PBEsol on rescaled r2SCAN geometries run on intermetallic IrAl (Pm-3m), free-standing wire, 1.33 nm across and running along [111],, 54-atom Al27Ir27 repeat unit (remark: not checked against measurements) finished: E − E_bulk per atom at 0 K = 0.637 eV per atom, (E − E_bulk)/A at 0 K (A the nominal surface area) = 2.54 J m⁻²